Calculated properties

Ti3Pd7 in #12, (100) slab, 20.6 Å film by HSE06 (remark: doubtful: it includes the strain energy of another functional's geometry) → surface formation energy 1.9 J/m^2
LaAg2Zn2 in I4/mmm, (100) surface, 8.5 Å film by LDA (remark: doubtful: it includes the strain energy of another functional's geometry) → surface formation energy 1.1 J/m^2
L12 YbTl3, (111) slab, 10.9 Å film by HSEsol (remark: doubtful: it includes the strain energy of another functional's geometry) → surface formation energy 0.6 J/m^2
MgIrP in #14, (010) slab, 5.2 Å film by HSE06 (remark: doubtful: it includes the strain energy of another functional's geometry) → surface formation energy 1.5 J/m^2
Au2AgCuIn in #160, (11-20) slab, 7.4 Å film by PBEsol → surface formation energy 0.8 J/m^2
Ag3Cu in P4/mmm, (110) surface, 6.0 Å film by r2SCAN → surface formation energy 1.1 J/m^2
HfRhAl in #62, (001) slab, 11.2 Å film by PET-OMAD-S (machine-learned potential) → surface formation energy 1.9 J/m^2
SrMnRhGe2 in #119, (100) slab, 8.2 Å film by r2SCAN (remark: doubtful: it includes the strain energy of another functional's geometry) → surface formation energy 1.2 J/m^2
CdSnZn2Te4 in #82, (100) slab, 13.0 Å film by HSE06 (remark: doubtful: the cells may differ in a second way, such as a distortion that only some of them made, so their differences needn't come from the stated change) → surface formation energy 0.3 J/m^2
Ta2Mo2C3 in #12, (010) slab, 4.6 Å film by r2SCAN+D3(BJ) → surface formation energy 3.6 J/m^2
MnFe2Ni in #166, (11-20) slab, 4.9 Å film by PET-OMat-S (machine-learned potential) → surface formation energy 2.5 J/m^2
ordered Mg0.5Hg0.5Se in #8, (010) slab, 10.7 Å film by LDA (remark: doubtful: it includes the strain energy of another functional's geometry) → surface formation energy 0.4 J/m^2
V4W in R-3m, (10-11) surface, 10.6 Å film by PET-OMat-S (machine-learned potential) → surface formation energy 2.7 J/m^2
CaRhNiSi2 in #119, (100) slab, 4.0 Å film by r2SCAN+rVV10 → surface formation energy 1.7 J/m^2
Ti2Pd2GaBi in #122, (110) slab, 8.6 Å film by r2SCAN → surface formation energy 1.5 J/m^2
Zr4AuAg in P4/mmm, (110) surface, 9.2 Å film by PET-MAD-S 1.6 (machine-learned potential) → surface formation energy 1.8 J/m^2
Co2NiAg in #99, (110) slab, 3.7 Å film by r2SCAN (remark: doubtful: it includes the strain energy of another functional's geometry) → surface formation energy 1.8 J/m^2
PdCo2NiGe2 in #156, (11-20) slab, 8.0 Å film by HISS (remark: doubtful: it includes the strain energy of another functional's geometry) → surface formation energy 0.8 J/m^2
Ta8Cr in #139, (110) slab, 13.8 Å film by r2SCAN → surface formation energy 2.5 J/m^2
Y2RuIn3 in #194, (10-10) slab, 15.0 Å film by PET-MAD-S 1.6 (machine-learned potential) → surface formation energy 1.1 J/m^2
Pd4Ag in Immm, (001) surface, 13.8 Å film by r2SCAN → surface formation energy 1.8 J/m^2
DyCd2 in P6/mmm, (11-20) surface, 7.4 Å film by MACE-MPA-0 (machine-learned potential) → surface formation energy 0.9 J/m^2
Mg2NbIr in #216, (110) slab, 4.5 Å film by PET-OMat-S (machine-learned potential) → surface formation energy 1.4 J/m^2
SrSbS2I in P21/m, (110) surface, 4.2 Å film by HSE06 → surface formation energy 0.1 J/m^2